Computed values

Compound, Symmetry, Functional, Result
monoclinic PaLiCl6, C2/m, r2SCAN+rVV10, elastic constant C46 -1.4 GPa
monoclinic KLuC2O6, C2/c, DFT-r2SCAN, electron mass in a direction 5° away from the perpendicular to the b–c plane 1.0 m₀; me*[010] 1.1 m₀; effective electron mass at 5° to the c direction 2.8 m₀
rhombohedral Li5HF4, R-3m, DFT-r2SCAN, E_above_hull 7 meV/atom; cohesive energy per atom 4.00 eV atom⁻¹; calculated density 2.32 g/cm³
orthorhombic CrCuCsF6, Imma, r2SCAN+U, E_above_hull 0.0 meV/atom; calculated density 4.38 g/cm³
orthorhombic Zn2PtCaSi, Imm2, DFT-r2SCAN, shear modulus 31.9 GPa; E 86.0 GPa; transverse contraction ratio 0.35; calculated density 7.35 g/cm³; hydrostatic bulk modulus 91.9 GPa; Ranganathan–Ostoja-Starzewski anisotropy index 0.43
tetragonal Al2BaTe4, I4/m, r2SCAN+rVV10, electron effective mass m* 0.60 m₀
rhombohedral Hf4C3S, R-3m, DFT-r2SCAN, average Bader volume per Hf atom 11.8 Å3; average Bader volume per C atom 14.2 Å3; average Bader volume per S atom 20.8 Å3
rhombohedral Sr12As6N, R-3, r2SCAN+rVV10, Fermi-level DOS projected onto Sr 4d orbitals (per eV per Sr atom) 0.048; Fermi-level DOS projected onto As 4s orbitals (per eV per As atom) 0.004; Fermi-level DOS projected onto As 4p orbitals (per eV per As atom) 0.026; Fermi-level DOS projected onto N 2p orbitals (per eV per N atom) 0.031